Computed values

Nb3CN2 [P-6m2, no. 187] was studied in DFT (PBE), where its energy of formation equals -0.86 eV/atom.
Sc2Hf2CuAg3 [I4mm] was studied in PET-OMat-S (machine-learned potential), where its energy of formation equals -0.10 eV/atom.
Within DFT (LDA), a sheet of TaMo3Se8 [Cm] (1 layer) (remark: doubtful: it includes the strain energy of another functional's geometry) is found to have an energy of formation of -0.69 eV/atom.
PtSnSe4 [C2/m, no. 12] was studied in PET-OMAD-S (machine-learned potential) (remark: doubtful: it includes the strain energy of another functional's geometry), where its energy of formation equals -0.38 eV/atom.
Within PET-MAD-S 1.6 (machine-learned potential), AuAgK4SbAs [Cm, no. 8] is found to have an energy of formation of -0.57 eV/atom.
An isolated sheet of Sb2S3 [C2/m, no. 12] (layer count 1) was studied in PBE+D3(BJ), where its energy of formation equals -0.29 eV/atom.
Within r²SCAN+D3(BJ), Hf4Zr3TiS16 [P-3m1] is found to have an energy of formation of -1.84 eV/atom.
An isolated sheet of alpha-GeSe (layer count 1) was studied in DFT (PBEsol) (remark: doubtful: it includes the strain energy of another functional's geometry), where its energy of formation equals -0.16 eV/atom.
Ni2GeSi [Pmn21, no. 31] was studied in WC (remark: doubtful: it includes the strain energy of another functional's geometry), where its energy of formation equals -0.46 eV/atom.
Within DFT (LDA), GaAlSc2O6 [R3, no. 146] (remark: doubtful: it includes the strain energy of another functional's geometry) is found to have an energy of formation of -3.34 eV/atom.
SnPb2GeS4 [Pm, no. 6] was studied in r²SCAN+rVV10 (remark: doubtful: it includes the strain energy of another functional's geometry), where its energy of formation equals -0.59 eV/atom.
LiInO [P4/mmm, no. 123] was studied in r²SCAN+rVV10 (remark: doubtful: it includes the strain energy of another functional's geometry), where its energy of formation equals -1.30 eV/atom.